Calculated properties

At the r²SCAN level, Ba2SrAs2 (P-3m1) shows a hole mass (harmonic mean over directions) of 0.424 m_e.

According to WC, Mg3Ga2O6 (R3m) has a hole mass (harmonic mean over directions) of 2.422 m_e.

According to PBEsol, MgScIrSi (F-43m) has a hole mass (harmonic mean over directions) of 0.473 m_e, a shear modulus (Hill average) of 47.21 GPa, a Young's modulus (Hill average) of 128.0 GPa, an elastic constant C11 of 172.0 GPa and an elastic constant C12 of 134.7 GPa.

At the SCAN+rVV10 level, CdPbSeTe (P3m1) shows a hole mass (harmonic mean over directions) of 0.578 m_e.

At the MS0 level, Al4PAs2Sb (R3m) shows a hole mass (harmonic mean over directions) of 0.297 m_e.

According to HLE16, KBSiS4 (I-4) (remark: doubtful) has a hole mass (harmonic mean over directions) of 2.002 m_e.

At the r²SCAN+SOC level, PdTl2Br6 (Fm-3m) shows a hole mass (harmonic mean over directions) of 1.178 m_e.

According to r²SCAN+SOC, Tl4AgBr3I2 (C2/m) has a hole mass (harmonic mean over directions) of 0.950 m_e.

According to SCAN+rVV10, AlNbO4 (I-4m2) has a hole mass (harmonic mean over directions) of 2.789 m_e.

At the MVS level, BaCdMgTe3 (Cmcm) (remark: doubtful) shows a hole mass (harmonic mean over directions) of 0.543 m_e.

At the r²SCAN level, RbK3Se2 (P-4m2) shows a hole mass (harmonic mean over directions) of 2.867 m_e.

According to PBEsol, Pb3ZnSTeSe2 (Amm2) (remark: doubtful: it relaxed to a cell whose proportions differ from the given one's by over 8%) has a hole mass (harmonic mean over directions) of 0.218 m_e, a highest zone-centre vibration of the computed cell of 222.4 cm⁻¹ and an energy of mixing from Pb3ZnSTe3 and Pb3ZnSSe3 in the Amm2 structure of 29.11 meV/atom.

At the TASK level, LuAlCl6 (C2) (remark: doubtful) shows a hole mass (harmonic mean over directions) of 2.306 m_e.

According to r²SCAN, Rb4BeP2 (R-3m) has a hole mass (harmonic mean over directions) of 1.977 m_e.

According to PBEsol+U, RbZn4P3 (R-3m) has a hole mass (harmonic mean over directions) of 0.261 m_e.

At the r²SCAN+rVV10 level, Al2InB2As5 (Cm) shows a hole mass (harmonic mean over directions) of 0.316 m_e and an energy of mixing from Al3B2As5 and In3B2As5 in the Imm2 structure of 6.186 meV/atom.